Simulation summary

CCHCHC/Ir(111) was studied in r2SCAN+rVV10//rev-vdW-DF2 (remark: the same calculation in rev-vdW-DF2 missed its lab check), where its formation energy relative to CH4(g) and H2(g) equals 4.08 eV.

Within PBEsol + Boltzmann transport, NiZnSb (F-43m) (remark: the same calculation in r2SCAN missed its lab check) is found to have an electron mean free path λ at 295 K, from the ρλ product and the phonon-limited resistivity of 12.8 nm and a current-weighted electron mean free path at 295 K of 13.4 nm.

ion-pair dissociation of gaseous As(NH2) into As⁺ and NH2⁻ by electron impact was studied in ωB97M-V//ωB97X-D3(BJ) (remark: not checked against measurements; a ground state's spin is unsure; an atom's spin-orbit lowering may be too small), where its minimum energy thermochemically required for the reaction at 0 K equals 11.58 eV.

the HF-induced splitting of the Si–N bond in a water-solvated silicon nitride cluster (Si(NH2)3-NHSiH3) (explicit solvation by 3 further H2O, 1 mol dm⁻³ etchant, by an associative mechanism) was studied in ωB97M-V/SMD//B3LYP-D4 (remark: this method missed its lab check; the change with temperature is unreliable; probably overstates the barrier, as another protonated group would leave first; ωB97M-V's Si-N barriers are far below those from measured etch rates), where its free energy of activation ΔG_act (80 °C, max. rise from reactants or any prior minimum) equals 62.5 kJ/mol and its log10 of the per-bond transition state theory rate in s⁻¹ at 80 °C in 1 M etchant equals 3.6.

vacancy-compensated Sc-doped Hf0.5Zr0.5O2 in the antipolar Pbca structure, 6.25% Sc on cation sites, 1.56% V_O on O sites (Hf15Zr15Sc2O63 SQS supercell, one configuration, matched to the polar phase's (001) plane at -2% biaxial strain, own lowest-energy orientation) was studied in DFT (LDA) (remark: not checked against measurements), where its energy above the polar Pca2_1 film equals -45.1 meV per formula unit.

An O atom (bonded to 3 In and 1 Ga at 1.92 to 2.39 Å) in amorphous InGaZnO4 (cooled at 270 K/ps) (defect-free, quenched sample 1) was studied in HSE06 on r2SCAN geometries (remark: such values missed their lab check; a learned potential made the glass), where its ¹⁷O QCC (C_Q) equals 1.96 MHz.

A defect pair of a C self-interstitial and an interstitial O atom in 4H-carborundum (4H polytype, charge +1, spin 1/2, about Cs symmetry, nucleus: Si with 4 C at 1.85 to 1.89 Å, 2.46 Å from the atom with the most spin, mean of 2 alike) was studied in PBEsol on HSE06 geometries (remark: the isotropic part lacks core polarization), where its ²⁹Si isotropic hyperfine coupling constant equals -31.0 MHz and its axial component b of the ²⁹Si hyperfine tensor (A∥ = a + 2b) equals -3.75 MHz.

Within transition-state theory on r2SCAN+rVV10, the etch step (*Si)SiF3 → *SiF + SiF2(g) (SiF2 leaving; once the site has reacted with 2 F2) on Si(110) with a monolayer of F (one on each outermost Si atom) (periodic slab with a lateral area of 1.25 nm²) (remark: this method missed its lab check on barriers) is found to have a log₁₀ k at 25 °C (barrier crossing, k in s⁻¹) of -13.2, a log₁₀ k at 250 °C (barrier crossing, k in s⁻¹) of -1.9 and a log₁₀ k at 600 °C (barrier crossing, k in s⁻¹) of 4.1.

Within LAK on r2SCAN geometries, a Zn atom (neighbours O at 1.89, 1.97 and 2.01 Å; nearest metal In at 2.77 Å; 4.78 Å from the defect) with the most spin in its sphere at an O vacancy holding one H (charge 0; as H on metal; the missing O was bonded to 1 In, 1 Ga and 2 Zn; nearest metals Ga at 1.6 Å, Zn at 1.9 Å, In at 2.6 Å, Zn at 2.6 Å and Zn at 3.6 Å) in amorphous mixed oxide of indium, gallium and zinc in the atomic proportions 1:3:2 (remark: not checked against measurements; a learned potential made the glass; it may ionize in a larger cell; the isotropic part lacks core polarization; this form is never the stable one in HSE06) is found to have an A_iso(⁶⁷Zn) of 390 MHz, a principal ⁶⁷Zn hyperfine coupling constant of smallest magnitude of 377 MHz, a ⁶⁷Zn hyperfine tensor eigenvalue of second-largest magnitude of 380 MHz and a largest-magnitude principal component of the zinc-67 hyperfine interaction of 414 MHz.

gaseous Ir(C5Me5) (name: (pentamethylcyclopentadienyl)iridium) was studied in binary-encounter-Bethe (BEB) theory on Hartree-Fock orbitals with an ωB97M-V threshold (remark: not checked against measurements; Hartree-Fock's electronic state may differ from DFT's; a ground state's spin is unsure), where its total EI cross section (50 eV) equals 28.9 Å², its total EI cross section (70 eV) equals 30.3 Å², its total EI cross section (100 eV) equals 29.4 Å², its total EI cross section (200 eV) equals 23.3 Å², its total EI cross section (500 eV) equals 13.6 Å² and its total EI cross section (1000 eV) equals 8.27 Å².

Within r2SCAN on r2SCAN+rVV10 geometries, intact adsorbed HfBr4 on hydroxylated α-Al2O3(0001) termination with 15.3 μ-OH/nm² (at a coverage of 0.73/nm²) is found to have a vacuum-level shift upon adsorption (vs. the adsorbate-free surface) of 2.08 eV.

N in place of one Sc atom 4.9 Å below the Al/Sc-terminated Al3Sc(111) surface (N relaxes off the site) was studied in r2SCAN+rVV10 on rescaled rev-vdW-DF2 geometries (remark: the same calculation in rev-vdW-DF2 missed its lab check on pure metals), where its substitutional impurity formation energy (μ_N set by gaseous NH3 minus 3/2 H2, μ_Sc by bulk solid Sc) equals 2.55 eV.

inward diffusion of O at the Ni/Si-terminated NiSi(111) surface (axes b < a < c, 1.3 O atoms/nm², from its most stable site on the surface to that up to 2.15 Å deep) was studied in rev-vdW-DF2 (remark: not checked against measurements; rough, as the saddle is mainly a motion of other atoms; the saddle leads to a state with a displaced host atom), where its ZPE correction to the activation energy equals -0.02 eV and its rate prefactor ν at 300 °C equals 5.4e+12 s⁻¹.

Within r2SCAN-D4//ωB97X-D3(BJ), the gas-phase dissociative electron attachment e⁻ + WOF4(OMe2) → WOF3(OMe2) + F⁻ (remark: not checked against measurements) is found to have a minimum energy thermochemically required for the reaction at 0 K of 2.16 eV.

Within scalar-relativistic MP2, the isolated neutral V–Lu diatomic system (lowest-energy spin-unrestricted solution found) (remark: unlike r2SCAN's) is found to have a net number of unpaired spins at a separation of 0.8 Å of 0.00, a net number of unpaired spins at a separation of 1.3 Å of 2, a net number of unpaired spins at a separation of 2 Å of 0.00 and a net number of unpaired spins at a separation of 2.2 Å of 0.00.

Within binary-encounter-Bethe (BEB) theory on Hartree-Fock orbitals with an ωB97M-V threshold, gaseous NbMe2 (name: dimethylniobium) (remark: not checked against measurements; Hartree-Fock's electronic state may differ from DFT's) is found to have a total EI cross section (50 eV) of 12.0 Å², a total EI cross section (70 eV) of 12.3 Å², a total EI cross section (100 eV) of 11.7 Å², a total EI cross section (200 eV) of 9.00 Å², a total EI cross section (500 eV) of 5.19 Å² and a total EI cross section (1000 eV) of 3.12 Å².

the gas-phase dissociative electron attachment e⁻ + HNMe2 → CH2NHMe⁻ + H (parent molecule: dimethylamine) was studied in CCSD(T)//ωB97X-D3(BJ) (remark: not checked against measurements), where its minimum energy thermochemically required for the reaction at 0 K equals 4.33 eV.

Within transition-state theory on rev-vdW-DF2//r2SCAN+rVV10, the etch step (*O)2SiF2 + CF2(g) → (*O)SiF2-CF2-*O (CF2 inserting into the Si-O back bond; once the site has reacted with 1 HF) on (101) surface of α-cristobalite SiO2 with 4.9 fluorine atoms per square nanometer (periodic slab with a lateral area of 1.63 nm²) (remark: r2SCAN+rVV10 missed its lab check on barriers) is found to have a log10 of the forward rate per vacant site (s⁻¹) from the gas at a reactant partial pressure of 1 Torr and 25 °C of -5.0, a log10 of the forward rate per vacant site (s⁻¹) from the gas at a reactant partial pressure of 1 Torr and 250 °C of -2.6, a log10 of the forward rate per vacant site (s⁻¹) from the gas at a reactant partial pressure of 1 Torr and 600 °C of -1.1, a log₁₀[k(25 °C)/s⁻¹] for reaction from the adsorbed complex of 2.7 and a log₁₀[k(250 °C)/s⁻¹] for reaction from the adsorbed complex of 5.9.

Within HSE06-D3(BJ)//r2SCAN+rVV10, (cyclopentadienyl)tris(dimethylamido)hafnium adsorbed on a full inhibitor layer of benzenethiol (bound by PhSH + OH* → C6H5S* + H2O; 4.2 per nm²) on OH-terminated amorphous HfO2 (6.7 OH nm⁻²) (lateral cell area: 1.19 nm²) (remark: not checked against measurements; one patch of a glass that a learned potential made) is found to have a molecular E_ads, negative for exothermic adsorption of -0.89 eV.

the gas-phase insertion MoH2Cp2 + SiCl2 → MoH(SiHCl2)Cp2 was studied in PBE0-D3(BJ)//ωB97X-D3(BJ) (remark: the same calculation in ωB97M-V missed its lab check on transition metals' reaction enthalpies), where its 298 K reaction enthalpy equals -228.5 kJ/mol.

Within PBEsol on r2SCAN geometries, 1/2[1-10](110) slip in Rh (elemental rhodium) (Fm-3m) (remark: not checked against measurements) is found to have a γ_us (normal relaxation only) of 1228 mJ/m².

the 6-cation-layer rutile (P42/mnm) TiO2(100) slab in vacuum (2×2 in-plane cell, NH takes the place of 3 of the oxygen atoms per 54 Å² of each surface) was studied in r2SCAN+rVV10 (remark: not checked against measurements), where its magnitude of the cation off-centring relative to the anions, parallel to the surface, at the centre of the film equals 0.032 angstrom and its absolute out-of-plane polar displacement of the cations with respect to the anions at mid-film equals 0.000 angstrom.

Within transition-state theory on r2SCAN+rVV10, tricarbonyl(trimethylenemethane)ruthenium adsorbed on a full inhibitor layer of pyridine (bound by pyridine → C5H4N* + ½ H2; 4.6 per nm²) on clean (110) surface of molybdenum (in-plane cell area 1.54 nm², pressure of the gas 10 Pa) (remark: not checked against measurements; with estimated vibrations) is found to have a log₁₀ of the equilibrium fractional surface coverage of the undissociated molecule at 250 °C, reactions excluded of -9.6.

Within DFT (r2SCAN), an H atom (neighbours Ga at 1.53 Å (which has 3 O), Ga at 2.10 Å (5 O); nearest O at 2.30 and 2.45 Å) at an O vacancy holding one H (charge -1; as H on metal; the missing O was bonded to 1 In, 2 Ga and 1 Zn; nearest metals Zn at 1.5 Å, Ga at 1.8 Å, Ga at 2.1 Å, Zn at 2.6 Å and In at 3.6 Å) in amorphous mixed oxide of indium, gallium and zinc in the atomic proportions 2:3:1 (remark: such values missed their lab check, which had only other elements; a learned potential made the glass; metals trap two of the electrons, and in HSE06 such forms are almost never as stable as charge +1) is found to have a C_Q (e²qQ/h) of ²H of 0.089 MHz and a quadrupole asymmetry parameter η of 0.23.